germanium (100)-(2×1) with a single iodine on each dimer atom, etch step (*Ge)2(*GeI)GeI + H2O(g) + H2O(g) → (*Ge)2(*GeI)Ge(OH) + HI(g) + H2O(g) (H2O replacing I, with a second H2O as the proton's relay), 1.28 nm² cell; r2SCAN+rVV10 (remark: the saddle covers only part of the step); zero-point energy correction to the activation barrier, relative to the adsorbed state: 0.00 eV; ΔZPE of the transition state relative to the separated reactants: 0.14 eV
a-SiO2 with 4.1 F/nm², etch step (*O)3SiF + Cl(g) → (*O)2SiClF + *O• (Cl• breaking the Si-O back bond, from the Si side), at a site where one Si atom starts bonded to F at 1.56, O at 1.61, O at 1.62, O at 1.63 Å, 1.45 nm² cell; r2SCAN+rVV10 (remark: one patch of a glass that a learned potential made; one site of one small amorphous model; the surface is metastable, as it has a lower form); zero-point energy correction to the activation barrier, relative to the adsorbed state: -0.03 eV